Formula & System & Functional & Remark & Gibbs free energy of the reactant complex relative to the separated reactants at 25 °C [kJ/mol] & Relative Gibbs energy of the intermediate adduct (25 °C, separated reactants taken as zero) [kJ/mol] & G_rel of the second TS (Si–H bond rupture with H transfer, 25 °C, zero at the isolated reactants) [kJ/mol] & Gibbs free energy change from the separated reactants to the product complex at 25 °C [kJ/mol] \\
\hline
aqueous cleavage of the Si-H bond of Si(SiH3)(CH3)(OH)-H (a cluster model of silicon with carbon) by HF & associative attack at 1 molar etchant, with 3 more water molecules included explicitly & ωB97M-V/SMD//B3LYP-D4 & this method missed its lab check & 22.4 & 68.1 & 71.0 & -81.4 \\